First-principles data

* tetragonal Ta2Si (ditantalum silicide) in I4/mcm: PBEsol + defect scattering theory (remark: not checked against measurements; this defect holds the excess only above a site fraction of about 2e-07 at 400 °C; spin-orbit coupling would change it) residual resistivity per at.% of excess Ta (dilute limit, with Ta on Si's site as the compensating defect) 69.3 μΩ cm